[PBEsol on HSE06 bands+SOC] InGaN2 (P3m1): directionally averaged electron mobility at 300 K = 1781 cm2/V·s, basal-plane electron mobility at 300 K = 1708 cm2/V·s, electron mobility parallel to c at 300 K = 1925 cm2/V·s, μh (300 K, directional average) = 49.24 cm2/V·s, μh in the basal plane at 300 K = 57.17 cm2/V·s
[PBEsol on HSE06 bands+SOC] BaAlGeH (P3m1), pressurized to 8 GPa: directionally averaged electron mobility at 300 K = 315.7 cm2/V·s, basal-plane electron mobility at 300 K = 390.9 cm2/V·s, electron mobility parallel to c at 300 K = 165.3 cm2/V·s, μh (300 K, directional average) = 335.9 cm2/V·s, μh in the basal plane at 300 K = 422.4 cm2/V·s, μh (∥ c, 300 K) = 162.7 cm2/V·s
[PBEsol on HSE06 bands+SOC] B3 AlP, pressurized to 8 GPa: directionally averaged electron mobility at 300 K = 638.0 cm2/V·s, μh (300 K, directional average) = 99.68 cm2/V·s; vs expt.: AlP (zincblende, F-43m) at ambient pressure: electron mobility 80 cm²/(V s) (300 K, high-purity)
[PBEsol on HSE06 bands+SOC] SrGaSiH (P3m1): directionally averaged electron mobility at 300 K = 252.2 cm2/V·s, basal-plane electron mobility at 300 K = 326.3 cm2/V·s, electron mobility parallel to c at 300 K = 103.9 cm2/V·s, average electron mobility in the strained plane at 300 K = 326.3 cm2/V·s, electron mobility perpendicular to the strained plane at 300 K = 103.9 cm2/V·s, μh (300 K, directional average) = 251.5 cm2/V·s
[PBEsol on HSE06 bands+SOC] β-Mg₂Si: directionally averaged electron mobility at 300 K = 522.6 cm2/V·s; vs expt.: electron mobility 400 cm²/(V s) (298 K)
[PBEsol on HSE06 bands+SOC] zinc-blende ZnS, uniaxial [111] strain of +0.75%: directionally averaged electron mobility at 300 K = 455.4 cm2/V·s, electron mobility along the stress direction at 300 K = 465.0 cm2/V·s, μn (⊥ stress, avg., 300 K) = 450.6 cm2/V·s, μh (300 K, directional average) = 49.16 cm2/V·s, μp (∥ stress, 300 K) = 31.05 cm2/V·s, average hole mobility perpendicular to the stress at 300 K = 58.21 cm2/V·s; vs expt.: unstrained ZnS (sphalerite, F-43m): electron mobility 180 cm²/(V s) (298 K); unstrained ZnS (β, zincblende, F-43m): hole mobility 10 cm²/(V s)
[PBEsol on HSE06 bands+SOC] CdZnS₂ (P-4m2), -1.2% equibiaxial strain in (001): directionally averaged electron mobility at 300 K = 401.2 cm2/V·s, average electron mobility in the strained plane at 300 K = 401.1 cm2/V·s, electron mobility perpendicular to the strained plane at 300 K = 401.5 cm2/V·s, μh (300 K, directional average) = 48.70 cm2/V·s, μp (∥ strained plane, avg., 300 K) = 49.69 cm2/V·s, hole mobility μ⊥ at 300 K (perpendicular to the strain plane) = 46.74 cm2/V·s
[PBEsol on HSE06 bands+SOC] Al2PAs (P-4m2): directionally averaged electron mobility at 300 K = 634.2 cm2/V·s, electron mobility parallel to c at 300 K = 842.3 cm2/V·s, electron mobility perpendicular to the strained plane at 300 K = 842.3 cm2/V·s, μh in the basal plane at 300 K = 156.5 cm2/V·s, μp (∥ strained plane, avg., 300 K) = 156.5 cm2/V·s
[PBEsol on HSE06 bands+SOC] ScAlN₂ (P-4m2), -1% equibiaxial strain in (001) (remark: doubtful): directionally averaged electron mobility at 300 K = 264.3 cm2/V·s, average electron mobility in the strained plane at 300 K = 283.8 cm2/V·s, electron mobility perpendicular to the strained plane at 300 K = 225.4 cm2/V·s, μh (300 K, directional average) = 54.18 cm2/V·s, hole mobility μ⊥ at 300 K (perpendicular to the strain plane) = 100.5 cm2/V·s
[PBEsol on HSE06 bands+SOC] PtS (P42/mmc), at 3 GPa: directionally averaged electron mobility at 300 K = 370.2 cm2/V·s, basal-plane electron mobility at 300 K = 245.9 cm2/V·s, electron mobility parallel to c at 300 K = 618.8 cm2/V·s
[PBEsol on HSE06 bands+SOC] AlB₃N₄ (P-4m2): directionally averaged electron mobility at 300 K = 352.7 cm2/V·s, basal-plane electron mobility at 300 K = 273.0 cm2/V·s, electron mobility parallel to c at 300 K = 512.0 cm2/V·s, average electron mobility in the strained plane at 300 K = 392.5 cm2/V·s, electron mobility perpendicular to the strained plane at 300 K = 273.0 cm2/V·s, μh (300 K, directional average) = 52.51 cm2/V·s
[PBEsol on HSE06 bands+SOC] antifluorite Na₂Se: directionally averaged electron mobility at 300 K = 103.9 cm2/V·s